{"formula": "amorphous 1:3:6 indium-gallium-zinc oxide", "case": "Ga atom (bonded to 4 O; 3.42 Å from the defect) at an O vacancy (charge +2; the missing O was bonded to 1 Ga and 3 Zn; nearest metals Ga at 2.0 Å, Zn at 2.1 Å, Zn at 2.7 Å, Zn at 2.8 Å and Ga at 3.4 Å)", "xc": "DFT (r2SCAN)", "remark": "not checked against measurements; a learned potential made the glass; without the cell's charged background, about 0.2 eV higher per unit of positive charge; with the core hole its sign may differ", "ΔE_B(Ga 1s, initial state) with respect to the pristine-film Ga average [eV]": 0.33, "initial-state Ga 1s core-level shift (CLS) from the same atom's binding energy in the pristine structure [eV]": 0.21}
{"formula": "a-In-Ga-O (cation ratio In:Ga = 1:2)", "case": "Ga atom (bonded to 5 O; 2.31 Å from the defect) at interstitial H (charge +1; as a hydroxyl; nearest metals Ga at 2.3 Å, In at 2.4 Å, In at 2.6 Å, Ga at 2.7 Å and In at 2.9 Å)", "xc": "DFT (r2SCAN)", "remark": "not checked against measurements; a learned potential made the glass; without the cell's charged background, about 0.2 eV higher per unit of positive charge; with the core hole its sign may differ", "ΔE_B(Ga 1s, initial state) with respect to the pristine-film Ga average [eV]": -0.08, "initial-state Ga 1s core-level shift (CLS) from the same atom's binding energy in the pristine structure [eV]": 0.13}
{"formula": "amorphous 1:4:1 indium-gallium-zinc oxide", "case": "Ga atom (bonded to 5 O; 3.24 Å from the defect) at an O vacancy holding one H (charge +1; as H on metal; the missing O was bonded to 1 In, 1 Ga and 1 Zn; nearest metals Ga at 1.9 Å, In at 2.1 Å, Zn at 2.2 Å, Ga at 3.5 Å and Zn at 3.6 Å)", "xc": "DFT (r2SCAN)", "remark": "not checked against measurements; a learned potential made the glass; without the cell's charged background, about 0.2 eV higher per unit of positive charge; with the core hole its sign may differ", "ΔE_B(Ga 1s, initial state) with respect to the pristine-film Ga average [eV]": 0.55, "initial-state Ga 1s core-level shift (CLS) from the same atom's binding energy in the pristine structure [eV]": 0.11}
{"formula": "amorphous In-Ga-Zn oxide (In:Ga:Zn = 2:3:1)", "case": "Ga atom (bonded to 4 O; 2.52 Å from the defect) at an O vacancy (charge +2; the missing O was bonded to 1 In and 2 Ga; nearest metals In at 2.0 Å, Ga at 2.3 Å, Ga at 2.5 Å, Ga at 3.5 Å and Ga at 3.7 Å)", "xc": "DFT (r2SCAN)", "remark": "not checked against measurements; a learned potential made the glass; includes a lasting rearrangement of the glass; without the cell's charged background, about 0.2 eV higher per unit of positive charge; with the core hole its sign may differ", "ΔE_B(Ga 1s, initial state) with respect to the pristine-film Ga average [eV]": 0.59, "initial-state Ga 1s core-level shift (CLS) from the same atom's binding energy in the pristine structure [eV]": 0.15}
{"formula": "a-In-Ga-O (cation ratio In:Ga = 1:5)", "case": "Ga atom (bonded to 5 O; 3.07 Å from the defect) at an O vacancy (charge 0; the missing O was bonded to 1 In and 2 Ga; nearest metals In at 1.8 Å, Ga at 1.8 Å, Ga at 3.0 Å, Ga at 3.1 Å and Ga at 3.5 Å)", "xc": "DFT (r2SCAN)", "remark": "not checked against measurements; a learned potential made the glass; with the core hole its sign may differ", "ΔE_B(Ga 1s, initial state) with respect to the pristine-film Ga average [eV]": 0.03, "initial-state Ga 1s core-level shift (CLS) from the same atom's binding energy in the pristine structure [eV]": -0.06}
{"formula": "amorphous 1:3:2 indium-gallium-zinc oxide", "case": "Ga atom (bonded to 4 O; 3.44 Å from the defect) at an O vacancy holding two H (charge +2; as one H on metal and a hydroxyl; the missing O was bonded to 2 Ga and 2 Zn; nearest metals Zn at 1.5 Å, Ga at 1.9 Å, Zn at 2.2 Å, Ga at 2.3 Å and Ga at 3.3 Å)", "xc": "DFT (r2SCAN)", "remark": "not checked against measurements; a learned potential made the glass; without the cell's charged background, about 0.2 eV higher per unit of positive charge; with the core hole its sign may differ", "ΔE_B(Ga 1s, initial state) with respect to the pristine-film Ga average [eV]": -0.34, "initial-state Ga 1s core-level shift (CLS) from the same atom's binding energy in the pristine structure [eV]": -0.27}
{"formula": "a-Ga-Zn-O (cation ratio Ga:Zn = 1:1)", "case": "Ga atom (bonded to 4 O; 3.40 Å from the defect) at interstitial H (charge -1; as H on metal; nearest metals Zn at 1.6 Å, Zn at 1.8 Å, Ga at 3.1 Å, Ga at 3.1 Å and Zn at 3.3 Å)", "xc": "DFT (r2SCAN)", "remark": "not checked against measurements; a learned potential made the glass; usually not the lowest form at this charge; without the cell's charged background, about 0.2 eV higher per unit of positive charge; with the core hole its sign may differ", "ΔE_B(Ga 1s, initial state) with respect to the pristine-film Ga average [eV]": -0.40, "initial-state Ga 1s core-level shift (CLS) from the same atom's binding energy in the pristine structure [eV]": -0.08}
{"formula": "a-In-Ga-O (cation ratio In:Ga = 3:1)", "case": "Ga atom (bonded to 4 O; 2.01 Å from the defect) at an O vacancy (charge +2; the missing O was bonded to 2 In and 2 Ga; nearest metals Ga at 2.0 Å, Ga at 2.1 Å, In at 2.6 Å, In at 2.7 Å and In at 3.6 Å)", "xc": "DFT (r2SCAN)", "remark": "not checked against measurements; a learned potential made the glass; without the cell's charged background, about 0.2 eV higher per unit of positive charge; with the core hole its sign may differ", "ΔE_B(Ga 1s, initial state) with respect to the pristine-film Ga average [eV]": 0.19, "initial-state Ga 1s core-level shift (CLS) from the same atom's binding energy in the pristine structure [eV]": 0.22}
{"formula": "amorphous Ga2O3", "case": "Ga atom (bonded to 4 O; 3.90 Å from the defect) at an O vacancy with one H 2.6 Å away (charge -1; as H on metal; the missing O was bonded to 4 Ga; the metals nearest to the vacant site are Ga at 1.5 Å, Ga at 1.8 Å, Ga at 2.3 Å, Ga at 2.3 Å and Ga at 3.3 Å)", "xc": "DFT (r2SCAN)", "remark": "not checked against measurements; a learned potential made the glass; metals trap two of the electrons; without the cell's charged background, about 0.2 eV higher per unit of positive charge; with the core hole its sign may differ", "ΔE_B(Ga 1s, initial state) with respect to the pristine-film Ga average [eV]": 0.14, "initial-state Ga 1s core-level shift (CLS) from the same atom's binding energy in the pristine structure [eV]": 0.03}
{"formula": "amorphous InGaZnO4 (cooled at 3 K/ps)", "case": "Ga atom (neighbours O at 1.84, 1.87 and 1.89 Å; H at 1.52 Å; nearest metal Zn at 2.97 Å; 1.52 Å from the defect) at an O vacancy with one H 3.7 Å away (charge -1; as H on metal; the missing O was bonded to 1 In, 1 Ga and 2 Zn; the metals nearest to the vacant site are Ga at 1.2 Å, Ga at 1.7 Å, Ga at 2.8 Å, Zn at 3.0 Å and In at 3.3 Å)", "xc": "DFT (r2SCAN)", "remark": "not checked against measurements; a learned potential made the glass; it may ionize in a larger cell; metals trap two of the electrons, and in HSE06 such forms are almost never as stable as charge +1; without the cell's charged background, about 0.2 eV higher per unit of positive charge; with the core hole its sign may differ", "ΔE_B(Ga 1s, initial state) with respect to the pristine-film Ga average [eV]": 0.22, "initial-state Ga 1s core-level shift (CLS) from the same atom's binding energy in the pristine structure [eV]": 0.05}
{"formula": "amorphous 1:1:2 indium-gallium-zinc oxide", "case": "Ga atom (bonded to 4 O; 3.25 Å from the defect) at an O vacancy holding one H (charge +1; as H on metal; the missing O was bonded to 2 In and 2 Zn; nearest metals Zn at 1.7 Å, In at 2.2 Å, In at 2.5 Å, Zn at 2.7 Å and Ga at 3.2 Å)", "xc": "DFT (r2SCAN)", "remark": "not checked against measurements; a learned potential made the glass; without the cell's charged background, about 0.2 eV higher per unit of positive charge; with the core hole its sign may differ", "ΔE_B(Ga 1s, initial state) with respect to the pristine-film Ga average [eV]": 0.12, "initial-state Ga 1s core-level shift (CLS) from the same atom's binding energy in the pristine structure [eV]": 0.20}
{"formula": "amorphous Ga-Zn oxide (Ga:Zn = 5:1)", "case": "Ga atom (bonded to 4 O; 2.77 Å from the defect) at interstitial H (charge -1; as H on metal; nearest metals Ga at 1.7 Å, Ga at 1.8 Å, Ga at 2.8 Å, Ga at 3.0 Å and Ga at 3.6 Å)", "xc": "DFT (r2SCAN)", "remark": "not checked against measurements; a learned potential made the glass; usually not the lowest form at this charge; includes a lasting rearrangement of the glass; without the cell's charged background, about 0.2 eV higher per unit of positive charge; with the core hole its sign may differ", "ΔE_B(Ga 1s, initial state) with respect to the pristine-film Ga average [eV]": 0.11, "initial-state Ga 1s core-level shift (CLS) from the same atom's binding energy in the pristine structure [eV]": -0.10}
{"formula": "amorphous In-Ga oxide (In:Ga = 1:1)", "case": "Ga atom (bonded to 4 O; 3.51 Å from the defect) at an O vacancy with one H 2.4 Å away (charge -1; as H on metal; the missing O was bonded to 1 In and 2 Ga; the metals nearest to the vacant site are Ga at 1.3 Å, In at 1.9 Å, Ga at 2.2 Å, Ga at 3.6 Å and In at 3.6 Å)", "xc": "DFT (r2SCAN)", "remark": "not checked against measurements; a learned potential made the glass; metals trap two of the electrons, and in HSE06 such forms are almost never as stable as charge +1; without the cell's charged background, about 0.2 eV higher per unit of positive charge; with the core hole its sign may differ", "ΔE_B(Ga 1s, initial state) with respect to the pristine-film Ga average [eV]": 0.17, "initial-state Ga 1s core-level shift (CLS) from the same atom's binding energy in the pristine structure [eV]": 0.19}
{"formula": "amorphous 3:1:2 indium-gallium-zinc oxide", "case": "Ga atom (bonded to 5 O; 3.51 Å from the defect) at interstitial H (charge -1; as H on metal; nearest metals Ga at 1.7 Å, In at 1.9 Å, In at 2.3 Å, Zn at 3.2 Å and Ga at 3.5 Å)", "xc": "DFT (r2SCAN)", "remark": "not checked against measurements; a learned potential made the glass; usually not the lowest form at this charge; without the cell's charged background, about 0.2 eV higher per unit of positive charge; with the core hole its sign may differ", "ΔE_B(Ga 1s, initial state) with respect to the pristine-film Ga average [eV]": -0.27, "initial-state Ga 1s core-level shift (CLS) from the same atom's binding energy in the pristine structure [eV]": 0.03}
{"formula": "amorphous Ga-Zn oxide (Ga:Zn = 2:1)", "case": "Ga atom (bonded to 4 O; 3.84 Å from the defect) at interstitial H (charge +1; as a hydroxyl; nearest metals Zn at 2.3 Å, Ga at 2.4 Å, Zn at 2.8 Å, Ga at 3.0 Å and Ga at 3.1 Å)", "xc": "DFT (r2SCAN)", "remark": "not checked against measurements; a learned potential made the glass; without the cell's charged background, about 0.2 eV higher per unit of positive charge; with the core hole its sign may differ", "ΔE_B(Ga 1s, initial state) with respect to the pristine-film Ga average [eV]": 0.29, "initial-state Ga 1s core-level shift (CLS) from the same atom's binding energy in the pristine structure [eV]": 0.01}
{"formula": "amorphous Ga-Zn oxide (Ga:Zn = 1:2)", "case": "Ga atom (bonded to 4 O; 3.35 Å from the defect) at an O vacancy holding one H (charge +1; as H on metal; the missing O was bonded to 1 Ga and 3 Zn; nearest metals Ga at 1.8 Å, Zn at 2.0 Å, Zn at 2.3 Å, Zn at 3.1 Å and Ga at 3.4 Å)", "xc": "DFT (r2SCAN)", "remark": "not checked against measurements; a learned potential made the glass; includes a lasting rearrangement of the glass; without the cell's charged background, about 0.2 eV higher per unit of positive charge; with the core hole its sign may differ", "ΔE_B(Ga 1s, initial state) with respect to the pristine-film Ga average [eV]": -0.05, "initial-state Ga 1s core-level shift (CLS) from the same atom's binding energy in the pristine structure [eV]": 0.14}